First-principles data

Calculations on the reaction of SiH3-NHSiH3 (H-rich nitride or polysilazane model cluster) with liquid water to break the Si–N bond with the aid of H3PO4 (1 M etchant, 3 more waters treated explicitly, associative channel) with PBE0-D3(BJ)/SMD//B3LYP-D4 (remark: this method missed its lab check; in ωB97M-V/SMD it lies below a neighboring minimum, so is no barrier from that side) yield a Gibbs energy of the second transition state relative to the separated reactants (Si-N breaks and H transfer, 25 °C) of 16.8 kJ/mol.
With ωB97M-V/SMD//B3LYP-D4, we obtain for the second transition state in the aqueous oxidation of the Si-Si bond of SiH(SiH3)F-SiH3 (a cluster model of silicon) by peracetic acid (3 further explicit waters, etchant at 1 mol/L, multistep oxidation; at this point: Si-O forms, Si-Si breaks, O-O breaks and 2 H transfers) a Si-Si Wiberg bond order (bond to the leaving group) of 0.72, an intrinsic atomic orbital charge on the central Si of 0.88 e and an intrinsic atomic orbital charge on the leaving Si of 0.37 e.
With r²SCAN+rVV10, we obtain for a short-circuited Cu(111)/ZrO2(001)/Cu(111) capacitor with a polar Pca2_1 film (8 cation planes thick, fcc Cu strained to fit the film, abrupt single-domain model, polarization counted from cubic fluorite, planes counted from the interface that the polarization points away from) (remark: not checked against measurements) a mean cation Bader charge in cation plane 1 of 2.61 e, a mean cation Bader charge in cation plane 2 of 2.68 e, a mean cation Bader charge in cation plane 3 of 2.68 e, a mean cation Bader charge in cation plane 4 of 2.69 e, a mean cation Bader charge in cation plane 5 of 2.69 e and a mean cation Bader charge in cation plane 6 of 2.69 e.
Calculations on the aqueous reaction with reactants H2O and SiH(OH)(SiH3)(SnH3) and products Si(OH)2(SiH3)(SnH3) and H2 (1 M in pure H2O, no dissociation, no explicit solvent waters) with r²SCAN-D4/SMD//B3LYP-D4 (remark: checked against only a few measurements) yield a Gibbs energy of reaction at 25 °C of -77.3 kJ/mol.
With optB88-vdW//rev-vdW-DF2, we obtain for CCHCH2CHC* dissociation to CCHCHCHC* + H* at the (111) surface of iridium (remark: not checked against measurements) a reaction energy (each species adsorbed separately) of 0.09 eV.
With HSE06 on r²SCAN geometries, we obtain for an O atom (bonded to 2 In and 2 Zn at 1.97 to 2.35 Å) in amorphous indium-zinc oxide (1:5 In:Zn) (no defects, quench #2) (remark: such values missed their lab check; a learned potential made the glass) a quadrupole coupling C_Q of ¹⁷O of -2.22 MHz.
Calculations on the Na + La system (two neutral atoms in free space) (lowest-energy state found, with respect to the isolated atoms) with scalar-relativistic LDA (remark: not checked against measurements) yield an interaction energy (1.1 Å apart) of 69.27 eV, an interaction energy (1.2 Å apart) of 49.14 eV, an interaction energy (1.3 Å apart) of 35.37 eV, an interaction energy (1.4 Å apart) of 25.50 eV, an interaction energy (1.5 Å apart) of 18.37 eV and an interaction energy (1.6 Å apart) of 13.00 eV.
Calculations on acid-mediated hydrolysis of the boron–fluorine bond of the [B(OH)F2–F]⁻ ion by H3O⁺ in aqueous medium (dissociative mechanism, 3 additional explicit waters, etchant concentration 1 mol/L) with LC-ωPBE-D3(BJ)/SMD//B3LYP-D4 (remark: this method missed its lab check; no saddle was found, so a constrained structure stands in for it) yield a Gibbs energy of the second transition state relative to the separated reactants (B-O forms, 25 °C) of 80.4 kJ/mol.
With r²SCAN ΔSCF on r²SCAN+rVV10 geometries, we obtain for an N atom (in C6H18HfN3; bonded to 2 C and Hf; one of 3 alike) of the adsorbed product of the step O-H* + Hf(NMe2)4 → O-Hf(NMe2)3* + HNMe2 on Si0.5Ge0.5(100), with OH on each dimer's Si and H on its Ge, on alternate sides of the row (coverage 0.82 per nm²) (remark: not checked against measurements; one random arrangement of the alloy; the product may have lower forms) a core-level N 1s binding-energy shift (relative to N bonded to 2 C and Hf in gaseous Hf(NMe2)4) of -0.54 eV, an initial-state part of the N 1s shift (relative to N bonded to 2 C and Hf in gaseous Hf(NMe2)4) of 0.40 eV and a final-state (screening) part of the N 1s shift (relative to N bonded to 2 C and Hf in gaseous Hf(NMe2)4) of -0.94 eV.
With r²SCAN+rVV10, we obtain for the short-circuited NiAl(001)/wz-AlN(0001)/NiAl(001) heterostructure with each electrode terminated by its Ni plane (t = 8 cation planes, NiAl (CsCl type) strained to film, abrupt, single-domain, planes numbered along +P) (remark: not checked against measurements; the electrode is strained by up to 6.0%) a density of states at the Fermi level in cation plane 7 of 0.0076 per eV per cation and a density of states at the Fermi level in cation plane 8 of 0.015 per eV per cation.
Calculations on B segregated at the Σ5 (310)[001] symmetric tilt grain boundary in bcc W (A = 0.79 nm² per solute) with DFT-PBEsol (remark: the same calculation in r2SCAN missed its lab check) yield a segregation energy from an interstitial site in bulk W (negative if bound) (most stable site) of -4.24 eV.
With PBEsol (partly with r²SCAN force constants) + T-matrix and Boltzmann transport, we obtain for the Ta_Ga defect in β-gallium sesquioxide in C2/m, no. 12 (octahedrally coordinated Ga site, charge state +2, 1×10²⁰ defects per cm³, excluding scattering by free carriers, lattice constants a > c > b) (remark: the same calculation in r2SCAN missed its lab check on dopants that give free carriers; the defect's scattering is probably a little low) a lattice thermal conductivity at 300 K (along a) of 9.62 W/(m K), a lattice thermal conductivity at 300 K (along b) of 15.5 W/(m K) and a lattice thermal conductivity at 300 K (perpendicular to a and b) of 12.3 W/(m K).
Calculations on TiNBr* → TiN* + Br* on the N/Ti-terminated TiN(100) surface with optB88-vdW//rev-vdW-DF2 (remark: this method puts whole depositions too far uphill) yield a reaction energy (each species adsorbed separately) of 1.01 eV.
With HSE06 on r²SCAN geometries, we obtain for an O atom (bonded to 2 Ga and 1 Zn; 2.87 Å from the defect) at an O vacancy holding one H (charge -1; as H on metal; the missing O was bonded to 1 Ga and 2 Zn; nearest metals Zn at 1.3 Å, Zn at 1.6 Å, Ga at 1.7 Å, In at 3.1 Å and Zn at 3.5 Å) in underdense amorphous InGaZnO4 of density 5.24 g/cm³ (remark: such values missed their lab check; a learned potential made the glass; metals trap two of the electrons, and in HSE06 such forms are almost never as stable as charge +1) a quadrupole coupling C_Q of ¹⁷O of 5.31 MHz.
Calculations on F on Se's site in 2H-MoSe2 in P63/mmc with r²SCAN+rVV10 with HSE06 band edges (remark: this method missed its lab check) yield a transition level above valence band (+1/0) of 0.79 eV and a transition level below conduction band (+1/0) of 0.61 eV.
Calculations on the reaction Ru(EtCp)2 → Ru(EtCp)* + EtCp* (Ru(EtCp)2 = bis(ethylcyclopentadienyl)ruthenium) at a full inhibitor layer of 3-hexyne (bound by hexyne → C6H9* + ½ H2; 3.4 per nm²) on Co(0001) (clean surface) (slab cell with a surface area of 1.47 nm²) with r²SCAN+rVV10 (remark: not checked against measurements; a surface atom is drawn up, over an unknown barrier; from a constrained structure, not a true saddle) yield a transition-state energy (relative to the separated reactants) of 5.57 eV, an activation barrier (from the adsorbed state) of 6.32 eV and a shift of the transition-state energy by the inhibitor (inhibited less uninhibited surface, each at its best site) of 6.19 eV.
Calculations on Al(CH3)2F* → Al(CH3)F* + CH3* on Mo(111) with rev-vdW-DF2 (remark: the saddle has no imaginary mode on a rigid slab) yield a Al-C distance in the transition state (breaking bond) of 2.70 Å, a net Bader charge on the adsorbate in the transition state of -0.44 e and a zero-point correction to the forward barrier of -0.03 eV.
Calculations on the Hf_i defect in monoclinic hafnium(IV) oxide in P21/c, no. 14 (charge +3, spin 1/2, about C1 symmetry, nucleus: O with 3 Hf at 2.00 to 2.08 Å, 3.98 Å from the atom with the most spin) with r²SCAN on HSE06 geometries yield a quadrupole coupling eQVzz/h of ¹⁷O of -1.12 MHz and a net spin on the atom (in its Voronoi cell) of 0.019 electrons.
With RPBE//r²SCAN+rVV10, we obtain for the etch step (*Si)GeH2Cl → *SiCl + GeH2(g) (GeH2 leaving) on Si(111) with one H on each top Si atom (A = 1.15 nm² per surface cell) (remark: r2SCAN+rVV10 missed its lab check on desorption) a reaction energy (to the separated products) of 1.39 eV.
With binary-encounter-Bethe (BEB) theory on Hartree-Fock orbitals with an ωB97M-V threshold, we obtain for gaseous B(CF3)Cl2 (name: dichloro(trifluoromethyl)borane) (remark: not checked against measurements) a total electron-impact ionization cross section at 200 eV of 9.35 Å², a total electron-impact ionization cross section at 500 eV of 5.85 Å² and a total electron-impact ionization cross section at 1000 eV of 3.65 Å².
With r²SCAN+rVV10, we obtain for wurtzite GaN with In on 33.3% of the cation sites ((0001) film at 0% biaxial strain, one quasi-random Ga32In16N48 cell) (remark: not checked against measurements) a lattice constant a of 3.295 Å and a lattice constant c of 5.349 Å.
With HSE06-D3//r²SCAN+rVV10, we obtain for GeH4 adsorbed on bare α-Al2O3(0001) (coverage 0.73 per nm², intact) (remark: not checked against measurements) an adsorption energy (negative if bound) of -0.64 eV.
Calculations on the Al + Kr system (two neutral atoms in free space) (lowest-energy state found, with respect to the isolated atoms) with scalar-relativistic ωB97M-V (remark: not checked against measurements) yield an interaction energy (3 Å apart) of 0.088 eV and an interaction energy (3.25 Å apart) of 0.011 eV.
With r²SCAN+rVV10, we obtain for SiH3(NMe2) adsorbed on fluorinated bixbyite In2O3(111), with 3.4 bridging F per nm² (molecular adsorbate, areal density 0.56 nm⁻²) (remark: not checked against measurements; at best metastable, as a reacted form is lower in r2SCAN+rVV10; a bond of the surface opens) an adsorption energy (negative if bound) of -1.33 eV.